DFT results

compound & space group & case & theory & remark & hybrid-functional (HSE06) hole barrier ΔEv from GaAs for the most stable surface [eV] \\
\hline
GaCl3 & C2/m & (20-1) surface, against: GaAs & band alignment (HSE06, as a correction to r2SCAN+rVV10) & about 0.4 eV less on a face of like energy & 3.69 \\